Simulation summary

With r2SCAN meta-GGA, we obtain for Ag<sub>5</sub>Ti<sub>2</sub> in #166 (under 6 GPa) an average volume per atom of 16.5 Å3/atom.